{"formula": "orthorhombic ordered Ba0.5Sr0.5O", "sg": "Cmmm", "xc": "GW (G0W0 from HSE06)", "calculated band-gap energy [eV]": 3.71}
{"formula": "orthorhombic Li3NbO4 (lithium niobium oxide)", "sg": "Pmn2_1", "case": "(110) facet, 8.5 Å film", "xc": "hybrid DFT (HSE06)", "ionisation energy [eV]": 7.48}
{"formula": "LiScAs2O7", "sg": "C2", "case": "neutral O vacancy (site 2 of 4), 33-atom cell, from the pure elements", "xc": "DFT-PBEsol", "energy of formation [eV]": 2.17}
{"formula": "orthorhombic TiZrGeSi3", "sg": "C222_1", "case": "neutral Zr-on-Ge antisite defect (ZrGe), 36-atom cell, from the pure elements", "xc": "r2SCAN+rVV10", "remark": "doubtful: it includes the strain energy of another functional's geometry", "energy of formation [eV]": 0.88}
{"formula": "ZrTi2C3", "sg": "I4/mmm", "case": "(110) surface, 4.4 Å film", "xc": "DFT (LDA)", "remark": "doubtful: it includes the strain energy of another functional's geometry", "specific surface energy [J/m²]": 2.06}
{"formula": "monoclinic ZrHfLaKO6", "sg": "Cm", "xc": "vdW-DF2", "remark": "doubtful: the cell and its end members may not have kept one structure", "alloy formation enthalpy from the C2/m parent compounds KLaZr2O6 and KLaHf2O6 [meV atom⁻¹]": 0.094}
{"formula": "rhombohedral SnGe2Si4", "sg": "R3m", "case": "neutral Si vacancy (VSi) (site 5 of 8), 42-atom cell, from the pure elements", "xc": "WC", "remark": "doubtful: it includes the strain energy of another functional's geometry", "energy of formation [eV]": 1.08}
{"formula": "tetragonal CaMg2Cu2 intermetallic", "sg": "I4/mmm", "case": "neutral Cu interstitial (Cu_i), 25-atom cell", "xc": "DFT (r2SCAN)", "maximum host-atom displacement [angstrom]": 0.613}
{"formula": "rhombohedral NiCdF6 (nickel cadmium fluoride)", "sg": "R-3", "xc": "DFT (r2SCAN)", "cell parameter a [angstrom]": 4.944, "unit-cell parameter c [angstrom]": 13.83}
{"formula": "Mo2Co5Rh", "sg": "Amm2", "xc": "DFT-PBEsol", "D(E) averaged from about 0.4 eV below to about 0.4 eV above EF [states/eV per atom]": 0.890, "spin polarisation near the Fermi level [%]": -1.16, "largest atomic spin magnetic moment [Bohr magnetons]": 0.483, "alloy formation enthalpy from the P63/mmc parent compounds MoCo3 and MoRh3 [meV atom⁻¹]": 25.23}
{"formula": "LiNbO3-type TiMgO3", "case": "substitutional H impurity at the O site (HO), 1 in 24", "xc": "SevenNet-0 (machine-learned potential)", "energy of substitution [eV]": 4.18}
{"formula": "Sn5S6Se4", "sg": "C2/m", "xc": "rVV10", "hole effective mass (harmonic mean over directions) [m0]": 0.740}
{"formula": "monoclinic Sr2Ag2Ga intermetallic", "sg": "C2/c", "case": "(100) facet, 10.0 Å film", "xc": "HISS", "remark": "doubtful: it includes the strain energy of another functional's geometry", "specific surface energy [J/m²]": 0.53}
{"formula": "monoclinic Zr6N5 (zirconium nitride)", "sg": "C2/m", "case": "substitutional C impurity at the N site (CN) (site 1 of 3), 1 in 15", "xc": "HSE12s", "D(E) averaged from about 0.4 eV below to about 0.4 eV above EF [states/eV per atom]": 0.303}
{"formula": "monoclinic NbYO4", "case": "substitutional Ag impurity at the Y site (AgY), 1 in 8", "xc": "hybrid DFT (HSE06)", "cell parameter a [angstrom]": 6.950, "b lattice parameter [angstrom]": 11.03, "unit-cell parameter c [angstrom]": 5.043, "average distance from the impurity site to the 8 nearest atoms [angstrom]": 2.436, "relative change in mean atomic volume [%]": -0.052}
{"formula": "hexagonal perovskite Nb4Ba5O15", "case": "substitutional Cd impurity at the Nb site (CdNb) (3-fold site), 1 in 4", "xc": "hybrid DFT (HSE06)", "energy of substitution [eV]": 11.96}
{"formula": "MgZnSe2", "sg": "Pmn21", "case": "(100) surface, 10.2 Å film", "xc": "DFT (LDA)", "remark": "doubtful: it includes the strain energy of another functional's geometry", "specific surface energy [J/m²]": 0.53}
{"formula": "tetragonal Ti4Rh8Ni3Pd intermetallic", "sg": "I4/mmm", "xc": "BEEF-vdW", "D(E) averaged from about 0.4 eV below to about 0.4 eV above EF [states/eV per atom]": 0.938}
{"formula": "tetragonal LaRuGe (lanthanum ruthenium germanide)", "sg": "P4/nmm", "case": "(100) facet, 8.6 Å film", "xc": "DFT-PBEsol", "vacuum work function [eV]": 3.37}
{"formula": "orthorhombic MgCdZn3Te5 (magnesium cadmium zinc telluride)", "sg": "Imm2", "case": "(100) facet, 4.4 Å film", "xc": "hybrid DFT (HSE06)", "electron affinity (EA) [eV]": 2.91}
{"formula": "monoclinic MgRuO4 (magnesium ruthenium oxide)", "sg": "P2/c", "case": "(001) facet, 12.6 Å film", "xc": "HSE03", "remark": "doubtful: it includes the strain energy of another functional's geometry", "specific surface energy [J/m²]": 0.67}
{"formula": "tetragonal ordered Mg0.5Zn0.5Hf2", "sg": "P4/mmm", "case": "(110) facet, 8.9 Å film", "xc": "DFT (r2SCAN)", "D(E) averaged from about 0.2 eV below to about 0.2 eV above EF [states/eV per atom]": 0.952}
{"formula": "orthorhombic Ni2CuAl4 intermetallic", "sg": "Amm2", "case": "(010) facet, 4.1 Å film", "xc": "r2SCAN+rVV10", "vacuum work function [eV]": 4.34}
{"formula": "orthorhombic Li9BiSb2 (lithium bismuth antimonide)", "sg": "Immm", "case": "(001) facet, 20.8 Å film", "xc": "DFT-PBEsol", "electron affinity (EA) [eV]": 3.12}
{"formula": "δ-Al3Pd2", "case": "substitutional Cu impurity at the Al site (CuAl) (11-fold site), 5.56% Cu", "xc": "optB88-vdW", "D(E) averaged from about 0.4 eV below to about 0.4 eV above EF [states/eV per atom]": 0.274}
{"formula": "orthorhombic Ti2N2O", "sg": "Cmc2_1", "case": "(010) facet, 12.0 Å film", "xc": "N12-SX", "calculated band-gap energy [eV]": 3.21}
{"formula": "tetragonal La2Rh4AuAs3 (lanthanum rhodium gold arsenide)", "sg": "P-4m2", "case": "neutral Rh vacancy (VRh) (site 2 of 3), 30-atom cell, from the pure elements", "xc": "PET-MAD-S 1.6 (machine-learned potential)", "energy of formation [eV]": 1.25}
{"formula": "tetragonal GaGe2Sb", "sg": "I-42d", "case": "(110) facet, 10.4 Å film", "xc": "hybrid DFT (HSE06)", "remark": "doubtful: it includes the strain energy of another functional's geometry", "specific surface energy [J/m²]": 0.78}
{"formula": "monoclinic Sn2Mg2GeO8", "sg": "C2/m", "xc": "MACE-MPA-0 (machine-learned potential)", "lowest Γ-point phonon frequency excluding acoustic modes (imaginary reported as negative) [cm⁻¹]": 71.88}
{"formula": "beta-Y2Si2O7", "sg": "C2/m", "case": "substitutional Hf impurity at the Y site (HfY), 1 in 6", "xc": "rSCAN", "net spin magnetic moment per cell [Bohr magnetons]": 1, "largest atomic spin magnetic moment [Bohr magnetons]": 0.553}
{"formula": "tetragonal HfTaGe (hafnium tantalum germanide)", "sg": "I4/mmm", "case": "(001) facet, 14.6 Å film", "xc": "WC", "D(E) averaged from about 0.2 eV below to about 0.2 eV above EF [states/eV per atom]": 0.565}
{"formula": "tetragonal Ba4SnP (barium tin phosphide)", "sg": "P4/mmm", "case": "(101) facet, 9.1 Å film", "xc": "DFT-PBEsol", "D(E) averaged from about 0.2 eV below to about 0.2 eV above EF [states/eV per atom]": 0.658}